Simulation summary

formula & space group & system & functional & result \\
\hline
Ru$_{3}$Sn$_{7}$ & Im$\bar{3}$m & bismuth dopant on a tin site (7-fold site), site fraction 1/28 & PBEsol & calculated occupied-unoccupied gap 0.000 eV \\
stannite Cu2CdGeSe4 & I-42m & Sn substituting for Cu, 1 in 8 & TM & calculated occupied-unoccupied gap 0.000 eV \\
SnGe2Si7 & Imm2 & - & PBEsol & calculated occupied-unoccupied gap 0.067 eV \\
GeSb$_{4}$Se$_{4}$ & P$\bar{3}$m1 & bismuth dopant on a germanium site, site fraction 1/4 & r²SCAN+rVV10 & calculated occupied-unoccupied gap 0.000 eV \\
Al8P3As2Sb3 & Cm & N substituting for As (site 1 of 2), 1 in 4 & r2SCAN & calculated occupied-unoccupied gap 0.000 eV \\
α-MoO$_{3}$ & Pnma & silver dopant on a molybdenum site, 12.5% Ag-doped & HSE06 & calculated occupied-unoccupied gap 1.062 eV; total spin magnetic moment of the cell 2.997 Bohr magnetons; maximum local spin moment 0.906 Bohr magnetons \\
InSb & P3m1 & erbium dopant on an indium site, site fraction 1/18 & PBEsol & calculated occupied-unoccupied gap 0.000 eV \\
SO3 & P21/c & Si substituting for S, 1 in 8 & DD-PBE0 & calculated occupied-unoccupied gap 6.249 eV; total spin magnetic moment of the cell 2 Bohr magnetons; maximum local spin moment 0.767 Bohr magnetons \\
enargite-type Cu$_{3}$PS$_{4}$ & - & hafnium dopant on a copper site (site 1 of 2), site fraction 1/12 & DD-r²SCANH & calculated occupied-unoccupied gap 0.475 eV; total spin magnetic moment of the cell 0.998 Bohr magnetons; maximum local spin moment 0.224 Bohr magnetons \\
inverse perovskite Ba$_{3}$OPb & - & arsenic dopant on a lead site, site fraction 1/7 & PBEsol & calculated occupied-unoccupied gap 0.000 eV \\
AsGaIn$_{2}$P$_{2}$ & Pm & neutral phosphorus vacancy (site 4 of 4), periodic cell with 24 atoms & PBEsol & calculated occupied-unoccupied gap 0.000 eV \\
Al4CO4 & Cmc21 & Pt substituting for Al (site 1 of 3), 1 in 24 & evGW@r²SCAN & calculated occupied-unoccupied gap 3.131 eV \\